First-principles data

zinc-blende ZnSe (space group F-43m), neutral Se vacancy, 32-atom cell by GGA-PBEsol -> avg. 1NN radial relaxation around the defect (+ outward, − inward) -0.176 Å, largest atomic shift in the host crystal 0.728 Å